Computed values

CH2F2 adsorbed on Cl-terminated Si(100)-(2×1) with one Cl per dimer atom, adsorbed without dissociation, 0.85/nm² by r²SCAN+rVV10 -> deformation energy of the surface 0.00 eV, deformation energy of the adsorbate 0.00 eV, interaction energy of the deformed adsorbate and surface -0.19 eV, nonlocal dispersion term of the adsorption energy -0.11 eV, zero-point energy change on adsorption 0.02 eV, highest harmonic wavenumber of the adsorbate 3112 cm-1
amorphous Si40O40N18C10H14 cell representing SiOCN with 11 at.% H, one Xe atom, passing through a ring of 7 Si, 2 N and 5 O at one periodic cell's bottleneck, centred 1.79 Å from the nearest atom of the undisturbed structure, closest contact 2.66 Å between Xe of the gas and O of the glass by transition-state theory on r²SCAN+rVV10 (remark: not checked against measurements; the glass is a bond-switching model; may hold only below about 10^4 Pa; uncertain by an order of magnitude or more; a real film may be far more permeable) -> log10 of the permeability in mol/(m s Pa) (that cell's, dilute gas, 25 °C) -94.6
Rh20Al80 in the amorphous state, structure obtained by quenching the liquid by DFT-PBEsol (remark: a learned potential made the glass) -> density 4.40 g/cm³
nitrided SiO2 on Si0.75Ge0.25(110) strained to Si, model's 2 Si atoms bonded to two Si, one Ge and one N in the Si0.75Ge0.25 in a stack by PBEsol on HSE06 geometries (remark: atoms' shifts narrowly missed their lab check; one small model of the interface; the frozen core made Si's shifts 12% too large in test molecules) -> mean initial-state Si 2p binding-energy shift (relative to the mean line inside the Si0.75Ge0.25) 0.38 eV, lowest initial-state Si 2p binding-energy shift (relative to the mean line inside the Si0.75Ge0.25) 0.01 eV, highest initial-state Si 2p binding-energy shift (relative to the mean line inside the Si0.75Ge0.25) 0.74 eV
the reaction NiCl* + H* → Ni* + HCl* on Si-terminated NiSi2(111) by RPBE//rev-vdW-DF2 (remark: this method puts whole depositions too far uphill) -> reaction energy (each species adsorbed separately) 0.98 eV
silicon-doped monoclinic ZrO2, S.G. P21/c, 3.12% cation-site doping, 3.12% of O sites vacant and uncompensated, zero stress, one Zr31SiO62 special quasirandom structure (SQS) by r²SCAN+rVV10 -> mean Born effective charge of Si 3.36 e, mean Born effective charge of Zr 5.26 e, mean Born effective charge of O -2.68 e
HfO2 in Pca21, Ta migration by the interstitial mechanism, path: the lowest for long-range travel along one line, charge +2 by hybrid DFT (HSE06) (remark: depends on the cell's size; a rival form or path lies close; not checked against measurements) -> migration volume (positive if pressure raises the barrier) 5.2 Å³
the product complex of the gas-phase ligand exchange NbI5 + AlCl3 → NbClI4 + AlCl2I, singlet by PBE0-D3(BJ)//ωB97X-D3(BJ) (remark: not checked against measurements) -> enthalpy at 298 K relative to the separated reactants -95.5 kJ/mol
cubic perovskite SrTiO3, Si_Sr center, each chemical potential set to the energy per atom of the pure element by hybrid DFT (HSE06) (remark: the perfect host is probably unstable at 0 K; not checked against measurements) -> formation energy with Fermi level in mid gap 1.67 eV, most stable charge with Fermi level in mid gap 2 e, formation energy with Fermi level at valence band top (charge +2) -1.66 eV, formation energy with Fermi level at valence band top (charge 0) 4.84 eV
In-Zn-O in the amorphous phase (In:Zn at. ratio 2:1), O atom (of those within 4 Å) whose 1s level changes most at an O vacancy (charge +2) by HSE06 on r²SCAN geometries (remark: such values missed their lab check; a learned potential made the glass; some sites include a lasting rearrangement of the glass) -> size of the quadrupole coupling C_Q of ¹⁷O (mean over 8 sites) 2.64 MHz, size of the quadrupole coupling C_Q of ¹⁷O (lowest of 8 sites) 1.57 MHz, size of the quadrupole coupling C_Q of ¹⁷O (highest of 8 sites) 5.16 MHz, scatter (1σ) of the size of the quadrupole coupling C_Q of ¹⁷O (over 8 sites) 1.16 MHz, size of the quadrupole coupling C_Q of ¹⁷O (mean over the 3 sites where it's bonded to 3 In and 1 Zn) 2.07 MHz, size of the quadrupole coupling C_Q of ¹⁷O (mean over the 3 sites where it's bonded to 4 In) 2.41 MHz
amorphous Si3N4 with 4.3 NH2 and 4.3 NH per nm², carrying the product of Mo(PhEt)2 → Mo(PhEt)* + PhEt, reaction Mo(PhEt)* + H2 → Mo(H2)* + PhEt (with further changes of bonds, with the co-reactant's H-H bond parted), supercell area of 1.16 nm² by HSE06-D3(BJ)//r²SCAN+rVV10 (remark: not checked against measurements; its edge-sharing tetrahedra may be unusually reactive; one patch of a glass that a learned potential made; other bonds change too; the precursor's own reaction is doubtful; the slab has a lower form) -> reaction energy (from the separated reactants to the adsorbed products) 0.31 eV, reaction energy (from the separated reactants to the separated products) 0.93 eV, desorption energy of the gaseous product 0.62 eV
monoclinic HfO2, space group P21/c, doped with strontium (3.12% of cation sites) and containing 1.56% compensating oxygen vacancies, in-plane cell vectors of the polar phase's (001) plane scaled by +3% biaxial strain, own orientation of lowest energy, one special quasi-random Hf31SrO63 cell by r²SCAN+rVV10 -> effective coordination number of Sr 5.7, mean bond length of Sr 2.392 Å, effective coordination number of Hf 6.5, mean bond length of Hf 2.127 Å, effective coordination number of O 3.4, mean bond length of O 2.132 Å
solution-phase equilibrium C3H2O4²⁻ + [Pd(H2O)4]²⁺ ⇌ [Pd(C3H2O4)(H2O)2]⁰ + 2 H2O (solvent: water), ligand, in any protonation state: malonate by PBE0-D3(BJ)/SMD//B3LYP-D4 with 12 explicit outer waters (remark: the same calculation in ωB97M-V/SMD missed its lab check; the method's mean absolute error on like measurements is 2.2 log units; a structure keeps a stray imaginary mode) -> log10 of the binding constant at 25 °C 10.7
clean molybdenum (110) surface, bis(acetylacetonato)dioxomolybdenum adsorbed, lateral cell area 1.54 nm², under 10 Pa of gas by transition-state theory on rev-vdW-DF2//r²SCAN+rVV10 (remark: this method missed its lab check on desorption; the adsorbed molecule has a nearly broken bond) -> log10 of the equilibrium fractional coverage by the intact molecule, ignoring reactions (250 °C) 0.0
Si-Ge oxidation reaction of Si(SiH3)2(OH)-GeH3 (a molecular model of SiGe) with aqueous peroxyacetic acid, extra explicit H2O: 3, etchant: 1 mol/L, reaction type: multistep oxidation by ωB97M-V/C-PCM//B3LYP-D4 (remark: this method missed its lab check; the change with temperature is unreliable; ωB97M-V's barriers for Ge and SiGe are far above those from measured etch rates) -> log10 of the Eyring rate per bond in s⁻¹ (80 °C, 1 mol/L of etchant) -2.9
amorphous InGaZnO_x (In/Ga/Zn molar ratio 1/4/1), Ga atom (bonded to 6 O; 3.69 Å from the defect) at interstitial H (charge +1; as a hydroxyl; nearest metals Ga at 2.3 Å, Zn at 2.5 Å, Ga at 2.5 Å, Ga at 2.5 Å and Zn at 2.8 Å) by DFT (r2SCAN) (remark: such values missed their lab check; a learned potential made the glass) -> quadrupole coupling C_Q of ⁷¹Ga 11.4 MHz, field-gradient asymmetry η 0.72
antipolar orthorhombic Pbca ZrO2 with a scandium cation fraction of 12.5% and a compensating oxygen-vacancy concentration of 3.12% of O sites, zero stress, one Zr28Sc4O62 special quasirandom structure (SQS) by DFT (LDA) (remark: not checked against measurements; the polar phase is strongly distorted) -> energy relative to the polar Pca21 phase 1.9 meV per formula unit
conversion of HF and SiF(NHSiH3)3 to SiF2(NHSiH3)2 and SiH3(NH2) in an aqueous medium, 1 mol dm⁻³ in pure water, undissociated forms, no explicit solvent by DLPNO-CCSD(T)/CBS//B3LYP-D4 plus ωB97M-V/SMD solvation (remark: checked against only a few measurements; the continuum hydrates HF too weakly) -> Gibbs energy of reaction at 25 °C -67.9 kJ/mol
an adlayer of SiH3 on Si-terminated C54-TiSi2(111), 1.36 nm² cell by RPBE//rev-vdW-DF2 (remark: not checked against measurements; the surface itself rearranges; lies above a mixture of thinner and denser layers in rev-vdW-DF2) -> mean formation energy per adsorbate (7.3 per nm², against SiH4(g) and H2(g)) 0.28 eV
ligand exchange reaction [Ni(H2O)6]²⁺ + C5H5N → [Ni(C5H5N)(H2O)5]²⁺ + H2O in water, ligand, in any protonation state: pyridine by LC-ωPBE-D3(BJ)/SMD//B3LYP-D4 with no outer waters (remark: the same calculation in ωB97M-V/SMD missed its lab check; the method's mean absolute error on like measurements is 8.8 log units) -> log10 of the binding constant at 25 °C 4.8
amorphous InGaZnO_x (In/Ga/Zn molar ratio 4/2/3), Ga atom (neighbours O at 1.82, 1.87 and 1.94 Å; nearest metal Zn at 2.88 Å; 1.89 Å from the defect) with the most spin in its sphere at an O vacancy (charge +1; the missing O was bonded to 1 In, 1 Ga and 1 Zn; nearest metals Ga at 1.9 Å, Zn at 2.3 Å, In at 2.6 Å, Zn at 3.0 Å and In at 3.5 Å) by DFT (r2SCAN) (remark: a learned potential made the glass; it may ionize in a larger cell; this form is never the stable one in HSE06) -> net s spin on the atom (in its PAW sphere) 0.145 electrons, net p spin on the atom (in its PAW sphere) 0.128 electrons, net d spin on the atom (in its PAW sphere) 0.000 electrons
Al in Fm-3m, Ti_Al-N_i pair, supercell of 108 sites, pair distance 3.51 Å, 2 shared host neighbours, N with 4 neighbouring Al by DFT (r2SCAN) -> shortest N-Al distance 1.83 Å
amorphous TiO2 with 4.1 OH/nm², reaction [C2H5O]* + MoO2Cl2 → Cl* + [C2H5O]MoO2Cl at a full inhibitor layer of ethanol (bound by EtOH + OH* → C2H5O* + H2O; 4.1 per nm²), less one molecule per cell,, lateral cell area 1.46 nm², under 10 Pa of gas by transition-state theory on HSE06-D3(BJ)//r²SCAN+rVV10 (remark: not checked against measurements; in the adsorbed product the ligand only bridges to the surface; no saddle was found; one patch of a glass that a learned potential made; the products lie above the transition state; with estimated vibrations) -> log10 of the net rate per site in s⁻¹, ignoring competing reactions (250 °C) 4.1, log10 of the net rate per site in s⁻¹, ignoring competing reactions (400 °C) 4.1, log10 of the net rate per site in s⁻¹, ignoring competing reactions (550 °C) 4.1
near-interface regular Ga–O bond, a-HfO2 on a-InGa3Zn2O8, 2.2 Å into the amorphous InGa3Zn2O8 from interface 1, total charge 0, reaction: Ga-O + HF → Ga-F + H-O by r²SCAN+rVV10 (remark: one path at one site in one model; the bonds that change differ from those named; an end point may not be fully relaxed; the path dips below its start; not checked against measurements) -> energy of the initial state relative to the neutral site alone and HF in the gas -0.51 eV
gaseous HfCl(OH)3⁺, doublet, cation of: chlorotrihydroxohafnium by ωB97X-D3(BJ) -> largest O-Hf-O angle 117 degrees
aqueous reaction H2SO4 + Zn(OH)(OZn(OH)(H2O)2)(H2O)2 → Zn(OH)(OS(O)2(OH))(H2O)2 + Zn(OH)2(H2O)2, 1 mol dm⁻³ in pure water, undissociated forms, no explicit solvent by DLPNO-CCSD(T)/CBS//B3LYP-D4 plus ωB97M-V/SMD solvation (remark: checked against only a few measurements) -> Gibbs energy of reaction at 25 °C -85.8 kJ/mol
W2C in P-31m, Ti migration by the vacancy mechanism, on W's site, paired with a vacancy of W by PBEsol on r²SCAN geometries (remark: not checked against measurements; activation energies built on it missed their lab check) -> migration barrier (along [001]) 3.07 eV, upper bound on the migration barrier (in all three dimensions) 3.29 eV, top of the highest hop in which the guest moves (above the lowest guest-vacancy pair) 2.19 eV
TaC (tantalum carbide) in Fm-3m, random distribution of W on the Ta sublattice, Ta-site fraction 6%, overall site fraction 2.9/100, no phonons, direction-averaged by PBEsol + Kubo-Greenwood (remark: not checked against measurements) -> residual resistivity 6.5 μΩ cm, residual resistivity per defect concentration 2.3 μΩ cm per % of sites
a regular Si-Si bond near the interface of Si4O5N2 on Si(001), 1.0 Å into the Si from interface 1, total charge 0, reaction: among the atoms of Si-Si + HCl, a step that breaks Si-Si and Cl-H and forms Si-H, Si-Cl and Si-H by r²SCAN + harmonic transition-state theory (remark: one path at one site in one model; a more direct path may be much lower; only H's modes are counted; no tunnelling; not checked against measurements) -> kinetic isotope effect on the forward rate, hydrogen over deuterium (at 125 °C) 2.4, kinetic isotope effect on the forward rate, hydrogen over deuterium (at 400 °C) 1.8, kinetic isotope effect on the reverse rate, hydrogen over deuterium (at 125 °C) 2.0, kinetic isotope effect on the reverse rate, hydrogen over deuterium (at 400 °C) 1.6
amorphous InGaZnO4 of low density (5.53 g/cm³), O atom (bonded to 1 In and 2 Ga at 1.84 to 2.17 Å), defect-free, quenched sample 1 by r²SCAN with semicore states (remark: such values missed their lab check; a learned potential made the glass) -> quadrupole coupling C_Q of ¹⁷O 4.45 MHz
reaction Ir(EtCp)(CO)2* → Ir(cyclo[C(CHCH3)CHCHCHCH])(CO)2* + H* on Ir(111) by RPBE//rev-vdW-DF2 -> activation barrier from the adsorbed reactant 0.62 eV, energy of the transition state relative to the gas-phase reactant -0.47 eV
molybdenum atom replacing tungsten in a free-standing 2H-WTe2 monolayer by hybrid DFT (HSE06) (remark: such sites, shapes and spins missed their lab check) -> net spin moment (charge 0) 0.0 μB, distance from the Mo atom to its nearest neighbour, Te (charge 0) 2.71 Å, Bader charge of the Mo atom (charge 0) 0.64 e